When the etch step *AlCl2 + *Cl → AlCl3(g) (the Al is an adatom, and takes Cl from the terrace) on RuAl(110) with 4.0 chlorine atoms per square nanometre on the terrace (1.00 nm² supercell) is calculated with RPBE//r2SCAN+rVV10 (remark: not checked against measurements; its electronic state is in doubt; r2SCAN+rVV10's magnetism here may be an artefact), the reaction energy with the separated products as the final state is 0.94 eV, the reaction energy with the products still adsorbed is 0.11 eV, the desorption energy of the gaseous reaction product is 0.83 eV, the reaction energy with the product kept adsorbed in its lowest-energy geometry found is -0.14 eV and the product desorption energy from the most stable adsorption geometry found is 1.08 eV.
When the decomposition of surface-bound BHF₂ to surface-bound BHF and fluorine adatom on Mo(111) is calculated with rev-vdW-DF2 (remark: not checked against measurements), the reaction energy with each species adsorbed separately is -0.31 eV.
When the reaction Ti(N(CH3)2)2* → Ti(N(CH3)2)* + N(CH3)2* on Al-terminated γ-TiAl(110) is calculated with r2SCAN+rVV10//rev-vdW-DF2 (remark: this method puts whole depositions too far uphill; the energy of spin polarization is rev-vdW-DF2's; the slab's lower magnetic state isn't used), the reaction energy with each species adsorbed separately is 0.85 eV.
We ran r2SCAN+rVV10//rev-vdW-DF2 on the reaction of adsorbed cyclo[C(CHC)CH(O)CHCCHCH] with adsorbed O to adsorbed cyclo[C(CHC)CH(O)CHCCCH] and OH on Ru(101̄1) (remark: not checked against measurements) and found that its reaction energy with each species adsorbed separately is 0.57 eV.
When the etch step F(g) → F (on the site's own Si), with the surface's Ge-Si (the named bond) parted (the first reaction of F• near the Si-Ge dimer bond of (*Ge)2(*GeF)SiF) on Si₀.₅Ge₀.₅(100)(2×1) with one F per dimer atom (starting geometry around one Si atom: Si-F bond of 1.59 Å, Si-Ge bonds of 2.38, 2.39 and 2.46 Å, in a cell of 1.22 nm²) is calculated with RPBE//r2SCAN+rVV10 (remark: not checked against measurements; one random arrangement of the alloy), the reaction energy relative to the separated reactants is -3.91 eV.
When the reaction O-H* + Ru(tmm)(CO)3 → O-Ru(CO)3(tmm·H)* (Ru(tmm)(CO)3 = tricarbonyl(trimethylenemethane)ruthenium) at a full inhibitor layer of butyltrihydroxysilane (bound by Si(nBu)(OH)3 + H* → SiC4H11O2* + H2O; 2.8 per nm²) on amorphous SiO2 with 4.1 OH per nm² (1.45 nm² cell) is calculated with rev-vdW-DF2//r2SCAN+rVV10 (remark: not checked against measurements; one patch of a glass that a learned potential made; the slab has a lower form), the ΔE_rxn (separated reactants → adsorbed products) is 0.01 eV.
When the reaction N-H* + Mo(NMe2)4 → N-Mo(NMe2)3* + HNMe2 (Mo(NMe2)4 = tetrakis(dimethylamido)molybdenum) on AlN(0001) with every outermost Al atom capped, 75% by NH₂ and 25% by NH₃ (surface cell area 1.00 nm²) is calculated with optB88-vdW//r2SCAN+rVV10 (remark: not checked against measurements; a structure isn't fully relaxed; the polar slab has an unscreened field), the reaction energy from the separated reactants to the separated products is -0.31 eV.
We ran optB88-vdW//rev-vdW-DF2 on the reaction Ti(N(CH3)2)* → Ti* + N(CH3)2* on Si/Ti-terminated Ti5Si3(0001) (remark: this method puts whole depositions too far uphill; the program warned about an electronic state) and found that its reaction energy with each species adsorbed separately is -0.02 eV.